Calculated properties

A neutral La vacancy in LaAgF4 (space group R-3m) (24-atom cell, from the pure elements) was studied in GGA-PBE (remark: doubtful), where its formation energy E_f equals 13.43 eV.
Within GGA-PBE, the O_i× defect in tetragonal tungsten disilicide (W-rich chemical potentials, 27 atoms per supercell, biaxial ε∥ = +1% in (001)) is found to have a formation energy E_f of 1.63 eV.
The Vac_O× defect (site 1 of 2) in O8Si2TaY (space group I-4, tetragonal) (24-atom host supercell, chemical potentials taken from the elemental phases) was studied in AM05 (remark: doubtful: it includes the strain energy of another functional's geometry), where its formation energy E_f equals 5.64 eV.
A neutral F vacancy (next to 4 Cs and 2 Rb) in Cs3RbF4 (space group Pm-3m) (32-atom cell, from the pure elements) was studied in GGA-PBE, where its formation energy E_f equals 6.60 eV.
The Vac_Rb× defect (8-fold site) in Bi3Rb2 (space group Fmmm, orthorhombic) (supercell of 30 atoms, under bismuth-rich conditions) was studied in DFT-LDA (remark: doubtful: it includes the strain energy of another functional's geometry), where its formation energy E_f equals 1.26 eV.
A neutral Co-on-Pt antisite in FeCo2Pt (space group Pmmm) (32-atom cell, from the pure elements) was studied in GGA-PBEsol, where its formation energy E_f equals 0.40 eV.
The H_i× defect in ferroelectric lithium niobate (40-atom host supercell, chemical potentials taken from the elemental phases) was studied in GGA-PBE, where its formation energy E_f equals 1.02 eV.
The Vac_Pd× defect in L10 PdPt (space group P4/mmm, tetragonal) (supercell of 32 atoms, under platinum-rich conditions) was studied in r2SCAN+D3(BJ)-ATM, where its formation energy E_f equals 0.96 eV.
The Vac_N× defect (site 2 of 3) in HfN4Ti3 (space group Pmmm, orthorhombic) (32-atom host supercell, chemical potentials taken from the elemental phases) was studied in GGA-PBEsol, where its formation energy E_f equals 3.04 eV.
The Vac_S× defect (site 4 of 4) in NbS8SnW2 (space group P-6m2, hexagonal) (36-atom host supercell, chemical potentials taken from the elemental phases) was studied in MACE-MPA-0 (machine-learned potential) (remark: doubtful: it includes the strain energy of another functional's geometry), where its formation energy E_f equals -1.01 eV.
A neutral Li interstitial in trigonal Se (space group P3121) (under +3% of biaxial strain in the (0001) plane, 27-atom cell, from the pure elements) was studied in PET-OMat-S+D3(BJ) (machine-learned potential), where its formation energy E_f equals -1.24 eV.
A neutral W vacancy (next to 3 Ge and 7 Si) in W3GeSi5 (space group Fmm2) (27-atom cell, from the pure elements) was studied in GGA-PBE, where its formation energy E_f equals 2.48 eV.
A neutral H interstitial in cubic perovskite RbZnF3 (space group Pm-3m) (35-atom cell, from the pure elements) was studied in MACE-MPA-0 (machine-learned potential), where its formation energy E_f equals 0.94 eV.
The Vac_Al× defect (site 3 of 3) in Al3GaO6 (space group R3, rhombohedral) (40-atom host supercell, chemical potentials taken from the elemental phases) was studied in PBE+D3 (remark: doubtful: it includes the strain energy of another functional's geometry), where its formation energy E_f equals 12.25 eV.
Within r²SCAN, a neutral H vacancy (site 2 of 2) in KNaH2S2 (space group Pm) (36-atom cell, from the pure elements) (remark: doubtful: it includes the strain energy of another functional's geometry) is found to have a formation energy E_f of 1.59 eV.
Within GGA-PBE, the Vac_As× defect (next to 2 Al and 2 In) in AlAs3GaIn (space group Imm2, orthorhombic) (30-atom host supercell, chemical potentials taken from the elemental phases) is found to have a formation energy E_f of 2.82 eV.
Within PET-OMat-S (machine-learned potential), a neutral Se vacancy (next to 1 Ge and 2 Sn) in SnGeSe2 (space group Pmc21) (32-atom cell, from the pure elements) (remark: doubtful: it includes the strain energy of another functional's geometry) is found to have a formation energy E_f of 2.07 eV.
The O_i× defect in CNTi2 (space group R-3m, rhombohedral) (28-atom host supercell, chemical potentials taken from the elemental phases) was studied in GGA-PBE (remark: doubtful: it includes the strain energy of another functional's geometry), where its formation energy E_f equals 3.21 eV.
The Vac_Ga× defect in GaN (gallium nitride) (supercell of 36 atoms, under nitrogen-rich conditions) was studied in GGA-PBEsol (remark: doubtful), where its formation energy E_f equals 6.29 eV.
The Pb_i× defect in Pb5S4Se3Sn2 (space group C2, monoclinic) (28-atom host supercell, chemical potentials taken from the elemental phases) was studied in r2SCAN+rVV10 (remark: doubtful: it includes the strain energy of another functional's geometry), where its formation energy E_f equals 2.20 eV.
Within GGA-PBEsol, the Vac_Pt× defect in half-Heusler PtSbSc (24-atom host supercell, chemical potentials taken from the elemental phases) is found to have a formation energy E_f of 2.35 eV.
A neutral Li interstitial in NbWS2Se2 (space group P-6m2) (24-atom cell, from the pure elements) was studied in MACE-MPA-0 (machine-learned potential) (remark: doubtful: it includes the strain energy of another functional's geometry), where its formation energy E_f equals -1.74 eV.
The Vac_Se× defect (site 2 of 3) in Mo4S5Se3 (space group P3m1, trigonal) (36-atom host supercell, chemical potentials taken from the elemental phases) was studied in PET-OMat-S (machine-learned potential) (remark: doubtful: it includes the strain energy of another functional's geometry), where its formation energy E_f equals 2.35 eV.
The Vac_O× defect in Ba2LaO6Ta (space group R-3, rhombohedral) (30-atom host supercell, chemical potentials taken from the elemental phases) was studied in SevenNet-l3i5 (machine-learned potential), where its formation energy E_f equals 6.17 eV.
The Vac_Nb× defect in NbTe4W (space group P-6m2, hexagonal) (24-atom host supercell, chemical potentials taken from the elemental phases) was studied in DFT-LDA (remark: doubtful: it includes the strain energy of another functional's geometry), where its formation energy E_f equals 2.72 eV.
The Sn_i× defect in Ge4Si3Sn (space group Amm2, orthorhombic) (32-atom host supercell, chemical potentials taken from the elemental phases) was studied in GGA-PBEsol (remark: doubtful), where its formation energy E_f equals 2.82 eV.
Within PET-MAD-S 1.6 (machine-learned potential), the Vac_Cu× defect in Cu4KS3 (space group P4/mmm, tetragonal) (32-atom host supercell, chemical potentials taken from the elemental phases) is found to have a formation energy E_f of 0.39 eV.
The S_Pb× defect in galena (lead sulfide) (supercell of 32 atoms, under sulfur-rich conditions) was studied in PET-OMat-S (machine-learned potential), where its formation energy E_f equals 1.69 eV.
The Al_P× defect (next to 4 Al) in Al2GaP3 (space group P3m1, trigonal) (24-atom host supercell, chemical potentials taken from the elemental phases) was studied in PBEsol+D3(BJ) (remark: doubtful: it includes the strain energy of another functional's geometry), where its formation energy E_f equals 3.87 eV.
Within MACE-MPA-0 (machine-learned potential), a neutral H interstitial in willemite-II Si3N4 (space group I-43d) (28-atom cell, N-rich) is found to have a formation energy E_f of 0.29 eV.
Within SevenNet-l3i5 (machine-learned potential), the Vac_Ru× defect in BaO6Ru2Sr (space group Imm2, orthorhombic) (30-atom host supercell, chemical potentials taken from the elemental phases) is found to have a formation energy E_f of 0.99 eV.
A neutral Ge vacancy (next to 4 Si) in SnSi2Ge3 (space group I-4m2) (54-atom cell, from the pure elements) was studied in SCAN (remark: doubtful: it includes the strain energy of another functional's geometry), where its formation energy E_f equals 3.02 eV.